{"compound": "CH3C(N)(O)N/Cu(111)", "method": "rev-vdW-DF2", "d(C_ads–Cu_surf), shortest [Å]": 2.23, "d(N_ads–Cu_surf), shortest [Å]": 1.89, "d(O_ads–Cu_surf), shortest [Å]": 2.06, "internal C-H bond length of the adsorbate [Å]": 1.10, "d(C–C) in the adsorbate [Å]": 1.52, "internal C-N bond length of the adsorbate [Å]": 1.50}